rhombohedral BiCrTe2 in R-3m, rhombohedral by DFT (r2SCAN) => ΔEf -0.25 eV atom⁻¹
tetragonal Au3Ba2Ga4Pd in P-4m2, tetragonal by PET-OMat-S (machine-learned potential) => ΔEf -0.61 eV atom⁻¹
HfZr2SiC4 in P3m1 by PET-OMAD-S (machine-learned potential) => ΔEf -0.12 eV atom⁻¹
tetragonal Al4GaN2P3 in I-4m2, tetragonal by DFT (r2SCAN) => ΔEf -0.79 eV atom⁻¹
hexagonal Bi2ZnZr6 in P-62m, hexagonal by PET-MAD-S 1.6 (machine-learned potential) => ΔEf -0.40 eV atom⁻¹
tetragonal Ag2AsPd2Sb in P4mm, tetragonal by hybrid DFT (HSE06) => ΔEf -0.18 eV atom⁻¹
tetragonal La2OSn in P4/nmm, tetragonal by DFT (PBEsol) => ΔEf -1.95 eV atom⁻¹
tetragonal InSc2Ti in P4/mmm, tetragonal by DFT (r2SCAN) => ΔEf -0.23 eV atom⁻¹
Fe4Si3Ge5 in C2 by DFT (LDA) (remark: doubtful: it includes the strain energy of another functional's geometry) => ΔEf -0.09 eV atom⁻¹
monoclinic As3B7N2P2 in Cm, monoclinic by N12 (remark: doubtful: it includes the strain energy of another functional's geometry) => ΔEf -0.10 eV atom⁻¹
trigonal Ag2As2BaMgO8 in P-3, trigonal by LAK (remark: doubtful: it includes the strain energy of another functional's geometry) => ΔEf -1.87 eV atom⁻¹
orthorhombic Cr4Hf2MoTa in Pmmm, orthorhombic by MACE-MPA-0 (machine-learned potential) => ΔEf 0.27 eV atom⁻¹
trigonal Cl6KNiRh in P-31c, trigonal by DFT (PBEsol) => ΔEf -0.98 eV atom⁻¹
monoclinic Nb4PtRu5 in C2/m, monoclinic by hybrid DFT (HSE06) => ΔEf -0.47 eV atom⁻¹
CH8N4O4S in P-1 by optB88-vdW (remark: doubtful: it includes the strain energy of another functional's geometry) => ΔEf -0.66 eV atom⁻¹
rhombohedral AgGa3Zr2 in R-3m, rhombohedral by mBEEF (remark: doubtful: it includes the strain energy of another functional's geometry) => ΔEf -0.52 eV atom⁻¹
trigonal Al3Ni2Ru in P-3m1, trigonal by MS-PBEl (remark: doubtful: it includes the strain energy of another functional's geometry) => ΔEf -0.70 eV atom⁻¹
tetragonal BMn in I41/amd, tetragonal by DFT (r2SCAN) => ΔEf -0.47 eV atom⁻¹ [measured: BMn (orthorhombic, Pnma): formation enthalpy -75.3 kJ/mol, or -0.39 eV/atom (298.15 K)]
NdBiSbO4Br in I4/mmm by DFT (PBEsol) => ΔEf -2.06 eV atom⁻¹
monoclinic LiRhSi2 in P21/m, monoclinic by DFT (PBEsol) => ΔEf -0.50 eV atom⁻¹
hexagonal AlGaRh2Ta2 in P-6m2, hexagonal by DFT (PBEsol) => ΔEf -0.56 eV atom⁻¹
Zn2CrAl3O8 in R-3m by DFT (PBEsol) => ΔEf -2.53 eV atom⁻¹
tetragonal BiLa2O2 in I4/mmm, tetragonal by DFT (r2SCAN) => ΔEf -2.98 eV atom⁻¹
orthorhombic CaZn in Pnma, orthorhombic by AM05 (remark: doubtful: it includes the strain energy of another functional's geometry) => ΔEf -0.18 eV atom⁻¹